Computed values

| Crystal | Symmetry | System | Method | Result |
|---|---|---|---|---|
| HfZrO4 (hafnium zirconium oxide) | Pc | Mn_Hf defect, ferroelectric orthorhombic phase with alternating (001) planes of Hf and Zr, q = 0, S = 3/2, near-C1 symmetry | PBEsol on HSE06 geometries | total spin population on the Hf atoms 0.01 electrons; total spin population on the Mn atoms 2.78 electrons; total spin population on the O atoms 0.17 electrons; total spin population on the Zr atoms 0.03 electrons |
| monoclinic HfO2 | P21/c | Ta on Hf's site next to Y on Hf's site, charge +1, spin 1/2, about C1 symmetry | r2SCAN on HSE06 geometries | total spin population on the Hf atoms -0.04 electrons; total spin population on the O atoms 1.05 electrons; total spin population on the Ta atoms 0.00 electrons; total spin population on the Y atoms 0.00 electrons |